DFT results

Compound  Space group  System  Method  Remark  EA [eV]  lab value
zincblende cadmium(II) sulfide  -  (110) surface plane, 18.7 Å slab  PBE  -  4.66  CdS (P63mc): electron affinity 4.5 eV (n-type)
aurivilliusite (Hg2OI)  -  2D form, 1 monolayer  vdW-DF-cx  doubtful: the cell's symmetry or starting geometry may have kept it from a lower structure  3.79  -
Pb2SnS2Se  Cm  (010) surface plane, 4.3 Å slab  PBE0@PBE  -  2.74  -
GaAlO3 (gallium aluminum oxide)  R-3  (0001) surface plane, 8.8 Å slab  PBEsol  -  2.96  -